Calculated properties

Crystal, Space group, Functional, Energy of formation [eV per atom]
HgZn4SeTe4, Cm, PET-OMAD-S (machine-learned potential), -0.4